DFT (LDA) predicts that wurtzite-type GaN with indium substituted on 16.7% of the cation sites (biaxially strained (+3%) (0001) film, single Ga40In8N48 SQS, coherent polarization reversal through the layered hexagonal phase) (remark: not checked against measurements) has a polarization reversal barrier of 413.1 meV per formula unit, an energy difference between the reversed and initial states at fixed dopant positions of 0.0 meV per formula unit and a half the switched polarization along c of 119.9 μC/cm². LC-ωPBE-D3(BJ)/SMD//B3LYP-D4 gives the aqueous cleavage of the Sn-O bond of Sn(CH3)(OH)2-OSn(OH)2CH3 (a cluster model of a tin-oxo resist) by HO2⁻ (keeping its O-O bond) (pathway other than the lowest located, new ligand first coordinates at the metal center, 3 additional waters treated explicitly, 1 molar etchant) (remark: this method missed its lab check; the metal has fewer neighbors than in many solids, so may react far more easily than its film; the metal may hold too few waters; ωB97M-V's barriers on metals are below measured ones; forms with a further bridge, which can be much lower, were left out) a Gibbs free energy barrier at 25 °C (largest rise from the reactants or any preceding minimum) of 38.5 kJ mol⁻¹.